Calculated properties

| Crystal | Symmetry | Case | Theory | MFA Curie temperature from linear-response Jij [K] |
|---|---|---|---|---|
| Sr2FeO4 | I4/mmm | transition: Curie | PBE linear response, mean field | 986 |